Au4MgIn7 (Fd-3m) (far pair) was studied in DFT (r2SCAN), where its closest separation of the Mg atom pair equals 5.657 Å.
Within r2SCAN+rVV10, In8MgSe7 (Cm) (intermediate pair configuration) is found to have a closest separation of the Mg atom pair of 3.980 Å.